First-principles data

Task: estimate the transition-state theory on r2SCAN+rVV10 (no better than guessing on published processes) result for the initial uptake of tricarbonyl(trimethylenemethane)ruthenium after the inhibitor 3-hexyne (100 Pa; a full layer wherever it stays) on bare Ru(0001) compared with AlN(0001) (0.75 ML NH$_{2}$ and 0.25 ML NH$_{3}$ on the top-layer Al sites) (under 10 Pa of precursor) (remark: this method missed its lab check on sticking probabilities; first steps on ideal surfaces, not a film's selectivity; this approach missed its lab check on selectivity; uptake on AlN may be too low; uptake on Ru(0001) is rough).
Answer: base-10 logarithm of the uptake rate on Ru(0001) relative to AlN at 150 °C -2.2, base-10 logarithm of the uptake rate on Ru(0001) relative to AlN at 250 °C -2.0 and base-10 logarithm of the uptake rate on Ru(0001) relative to AlN at 350 °C -1.9